DFT results

Calculations on the reaction [C4H9S]* + MoO2Cl2 → Cl* + [C4H9S]MoO2Cl at a full inhibitor layer of butanethiol (bound by BuSH + OH* → C4H9S* + H2O; 3.3 per nm²), less one molecule per cell, on a-HfO₂ (6.7 OH/nm²) (A = 1.19 nm², P = 10 Pa) with transition-state theory on HSE06-D3(BJ)//r²SCAN+rVV10 (remark: not checked against measurements; from a constrained structure, not a true saddle; one patch of a glass that a learned potential made; the constraint may raise the top; with estimated vibrations) yield an Arrhenius activation energy at 400 °C, relative to the adsorbed state of 0.32 eV, a log10 of the forward rate constant from the adsorbed state (s⁻¹) at 400 °C of 10.8, a log10 kr (reverse reaction, kr in s⁻¹) at 400 °C of 12.2 and a log10 of the reactive sticking probability at 400 °C of -0.5.

Calculations on the reaction HfCp(NMe2)3 → C11H22HfN3* + H* (by C-H scission; HfCp(NMe2)3 = (cyclopentadienyl)tris(dimethylamido)hafnium) at a full inhibitor layer of butylamine (bound by BuNH2 → C4H10N* + ½ H2; 2.5 per nm²), less one molecule per cell, on bare Ru(0001) (1.57 nm² cell, gas at 10 Pa) with transition-state theory on rev-vdW-DF2//r²SCAN+rVV10 (remark: not checked against measurements; an unconfirmed saddle; with estimated vibrations) yield an Arrhenius activation energy at 250 °C, relative to the adsorbed state of 0.73 eV, a log10 of the forward rate constant from the adsorbed state (s⁻¹) at 250 °C of 6.0, a log10 kr (reverse reaction, kr in s⁻¹) at 250 °C of 7.0 and a log10 of the reactive sticking probability at 250 °C of -0.6.

With transition-state theory on ωB97M-V//r²SCAN+rVV10, we obtain for the reaction O-H* + Ru(cymene)(chd) → O-Ru(cymene)(chd·H)* (Ru(cymene)(chd) = (1,3-cyclohexadiene)(p-cymene)ruthenium) at a full inhibitor layer of acetic acid (bound by AcOH + OH* → C2H3O2* + H2O; 3.4 per nm²), less one molecule per cell, on a-SiO₂ (4.1 OH/nm²) (A = 1.45 nm², P = 10 Pa) (remark: not checked against measurements; an unconfirmed saddle; one patch of a glass that a learned potential made; the slab has a lower form; with estimated vibrations) an Arrhenius activation energy at 250 °C, relative to the adsorbed state of 0.69 eV, a log10 of the forward rate constant from the adsorbed state (s⁻¹) at 250 °C of 5.9 and a log10 of the forward rate per site in s⁻¹ at 250 °C, ignoring the reverse reaction of -0.8.

With transition-state theory on HSE06-D3(BJ)//r²SCAN+rVV10, we obtain for the reaction O-H* + WCl5 → O-WCl4* + HCl at a full inhibitor layer of acetic acid (bound by AcOH + OH* → C2H3O2* + H2O; 5.4 per nm²) on a-Al₂O₃ (7.2 OH/nm²) (A = 1.11 nm², P = 10 Pa) (remark: not checked against measurements; a surface atom is drawn up, over an unknown barrier; an unconfirmed saddle; one patch of a glass that a learned potential made; other bonds change too; the reference layer relaxed to a lower form; the slab has a lower form; with estimated vibrations) an Arrhenius activation energy at 400 °C, relative to the adsorbed state of 2.89 eV, a log10 of the forward rate constant from the adsorbed state (s⁻¹) at 400 °C of -7.8 and a log10 of the reactive sticking probability at 400 °C of -16.5.

With transition-state theory on ωB97M-V//r²SCAN+rVV10, we obtain for the reaction Co(CO)3(NO) → Co(CO)2(NO)* + CO on NH₂/NH-terminated amorphous Si₃N₄ (4.3 NH₂/nm², 4.3 NH/nm²) (A = 1.16 nm², P = 10 Pa) (remark: r2SCAN+rVV10 missed its lab check on sticking probabilities; its edge-sharing tetrahedra may be unusually reactive; its electronic state is in doubt; one patch of a glass that a learned potential made; the adsorbed and transition states count from slightly different forms of the surface; the slab has a lower form) an Arrhenius activation energy at 250 °C, relative to the adsorbed state of 0.93 eV and a log10 of the forward rate constant from the adsorbed state (s⁻¹) at 250 °C of 3.8.

With transition-state theory on r²SCAN+rVV10, we obtain for the reaction O-H* + SiMe3(NMe2) → O-SiMe3* + HNMe2 (SiMe3(NMe2) = (dimethylamino)trimethylsilane) on monoclinic ZrO₂(1̄11), hydroxylated (4.5 bridging OH per nm²) (A = 1.33 nm², P = 10 Pa) (remark: this method missed its lab check on sticking probabilities; includes a rearrangement of the surface) an Arrhenius activation energy at 250 °C, relative to the adsorbed state of 0.84 eV, a base-10 logarithm of the Arrhenius A factor for reaction from the adsorbed precursor state in s⁻¹ at 250 °C of 12.2 and a log10 of the forward rate constant from the adsorbed state (s⁻¹) at 250 °C of 4.1.

Calculations on the reaction Hf(NEtMe)4 → C12H31HfN4* + H* (by C-H scission; Hf(NEtMe)4 = tetrakis(ethylmethylamido)hafnium) at a full inhibitor layer of butylphosphonic acid (bound by BuPO3H2 → PC4H10O3* + ½ H2; 5.4 per nm²) on bare Cu(111) surface (A = 1.48 nm², P = 10 Pa) with transition-state theory on rev-vdW-DF2//r²SCAN+rVV10 (remark: not checked against measurements; a surface atom is drawn up, over an unknown barrier; from a constrained structure, not a true saddle; with estimated vibrations) yield an Arrhenius activation energy at 250 °C, relative to the adsorbed state of 3.65 eV, a log10 of the forward rate constant from the adsorbed state (s⁻¹) at 250 °C of -22.8 and a log10 of the reactive sticking probability at 250 °C of -39.2.

With transition-state theory on rev-vdW-DF2//r²SCAN+rVV10, we obtain for the reaction RuCpEt(CO)2 → C9H9O2Ru* + H* (by C-H scission; RuCpEt(CO)2 = dicarbonyl(cyclopentadienyl)(ethyl)ruthenium) on bare Mo(110) surface (A = 1.12 nm², P = 10 Pa) (remark: this method missed its lab check on sticking probabilities; with estimated vibrations) an Arrhenius activation energy at 250 °C, relative to the adsorbed state of 0.05 eV, a log10 of the forward rate constant from the adsorbed state (s⁻¹) at 250 °C of 12.6, a log10 kr (reverse reaction, kr in s⁻¹) at 250 °C of 5.7 and a log10 of the reactive sticking probability at 250 °C of 0.0.

Calculations on the reaction Ru(tmm)(CO)3 → Ru(tmm)(CO)2* + CO* (Ru(tmm)(CO)3 = tricarbonyl(trimethylenemethane)ruthenium) at a full inhibitor layer of butylphosphonic acid (bound by BuPO3H2 → PC4H10O3* + ½ H2; 5.6 per nm²), less one molecule per cell, on clean TiN(100) (A = 1.78 nm², P = 10 Pa) with transition-state theory on r²SCAN+rVV10 (remark: not checked against measurements; from a constrained structure, not a true saddle; with estimated vibrations) yield an Arrhenius activation energy at 250 °C, relative to the adsorbed state of 3.80 eV, a base-10 logarithm of the Arrhenius A factor for reaction from the adsorbed precursor state in s⁻¹ at 250 °C of 11.3, a log10 of the forward rate constant from the adsorbed state (s⁻¹) at 250 °C of -25.3 and a log10 of the reactive sticking probability at 250 °C of -38.8.

With transition-state theory on HSE06-D3(BJ)//r²SCAN+rVV10, we obtain for the reaction [C2H5O]* + HfCl4 → Cl* + [C2H5O]HfCl3 at a full inhibitor layer of ethanol (bound by EtOH + OH* → C2H5O* + H2O; 5.6 per nm²) on Cu₂O(100) surface bearing 5.6 bridging OH groups per nm², representing the native oxide of copper (A = 1.43 nm², P = 10 Pa) (remark: not checked against measurements; a higher saddle may lie on the way; an unconfirmed saddle; with estimated vibrations) an Arrhenius activation energy at 250 °C, relative to the adsorbed state of 0.76 eV, a log10 of the forward rate constant from the adsorbed state (s⁻¹) at 250 °C of 5.2 and a log10 of the reactive sticking probability at 250 °C of -8.0.

Calculations on the reaction OH* + Hacac → acac* + H2O (Hacac = acetylacetone (enol)) on a-MoO₃ with 4.1 OH/nm² (Mo native oxide model) (A = 1.46 nm², P = 10 Pa) with transition-state theory on rev-vdW-DF2//r²SCAN+rVV10 (remark: this method missed its lab check on sticking probabilities; a structure isn't fully relaxed; one patch of a glass that a learned potential made) yield an Arrhenius activation energy at 250 °C, relative to the adsorbed state of 0.34 eV and a log10 of the forward rate constant from the adsorbed state (s⁻¹) at 250 °C of 9.6.

Calculations on the reaction HfCp2Me2 → Hf(C5H5)2Me* + Me* (HfCp2Me2 = bis(cyclopentadienyl)dimethylhafnium) at a full inhibitor layer of 3-hexyne (bound by hexyne → C6H9* + ½ H2; 3.4 per nm²), less one molecule per cell, on bare W(110) (1.48 nm² cell, gas at 10 Pa) with transition-state theory on r²SCAN+rVV10 (remark: not checked against measurements; from a constrained structure, not a true saddle; with estimated vibrations) yield an Arrhenius activation energy at 250 °C, relative to the adsorbed state of 2.41 eV, a base-10 logarithm of the Arrhenius A factor for reaction from the adsorbed precursor state in s⁻¹ at 250 °C of 10.0, a log10 of the forward rate constant from the adsorbed state (s⁻¹) at 250 °C of -13.2 and a log10 of the forward rate per site in s⁻¹ at 250 °C, ignoring the reverse reaction of -20.2.

With transition-state theory on HSE06-D3(BJ)//r²SCAN+rVV10, we obtain for the reaction O-H* + Hf(NMe2)4 → O-Hf(NMe2)3* + HNMe2 (Hf(NMe2)4 = tetrakis(dimethylamido)hafnium) at a full inhibitor layer of bis(dimethylamino)dimethylsilane (bound by SiMe2(NMe2)2 + H* → SiC4H12N* + C2H7N; 3.1 per nm²), less one molecule per cell, on a-Ta₂O₅ (4.7 OH/nm²) (A = 1.27 nm², P = 10 Pa) (remark: not checked against measurements; from a constrained structure, not a true saddle; one patch of a glass that a learned potential made; the slab has a lower form; with estimated vibrations) an Arrhenius activation energy at 250 °C, relative to the adsorbed state of 0.39 eV, a log10 of the forward rate constant from the adsorbed state (s⁻¹) at 250 °C of 4.7, a log10 kr (reverse reaction, kr in s⁻¹) at 250 °C of 5.6 and a log10 of the reactive sticking probability at 250 °C of -6.3.